First-principles data

[r2SCAN+rVV10] Ge(110) surface with its remaining dangling bonds terminated by H, reaction H2Se(g) → SeH* + H* (dissociative adsorption) at two bonded surface atoms (bare Ge and bare Ge), surface cell area 1.36 nm²: Se-Ge distance at the transition state (a bond that the reaction forms) = 2.57 Å, H-Ge distance at the transition state (a bond that the reaction forms) = 2.01 Å, Se-H distance at the transition state (a bond that the reaction breaks) = 1.68 Å, lower bound on the transition state's imaginary frequency = 460 cm-1